Task: estimate the rev-vdW-DF2 result for an ordered monolayer of the alkyne C6H10 (Si-H* + R-C≡CH → Si-CH=CHR*, R = butyl) on H–Si(110) (one H on each surface Si) (3.19 molecules per nm², 2 per cell).
Answer: number of gauche bonds in the tails 0 per cell, mean number of bonds to the surface 1 per molecule and mean bond length from the molecule's C to the surface's Si 1.87 Å

Task: estimate the rev-vdW-DF2 result for an ordered monolayer of the amine C10H6F17N (R-NH2 → RNH2*, R = 1H,1H,2H,2H-perfluorodecyl) on bare tetragonal SrTiO3(001), TiO2-ended (3.3 molecules per nm², 1 per cell).
Answer: number of gauche bonds in the tails 0 per cell, mean number of bonds to the surface 1 per molecule and bond length from the molecule's N to the surface's Ti 2.25 Å

Q: What does rev-vdW-DF2 give for an ordered monolayer of the phosphonic acid C12H24F3O3P (R-PO(OH)2 → RPO3H* + ½ H2, R = 12,12,12-trifluorododecyl) on bare (110)-oriented RuAl surface (3.19 molecules per nm², 2 per cell) (remark: r2SCAN+rVV10's magnetism here may be an artefact)?
A: The number of gauche bonds in the tails is 0 per cell, the mean number of bonds to the surface is 2 per molecule, the mean bond length from the molecule's O to the surface's Al is 1.88 Å and the mean bond length from the molecule's O to the surface's Ru is 2.24 Å.